Computed values

Formula	Symmetry	System	Theory	Remark	Highest Γ-point phonon frequency [cm-1]
rock-salt YN	Fm-3m	+1% biaxial strain in the (001) plane	vdW-DF	without LO-TO splitting	207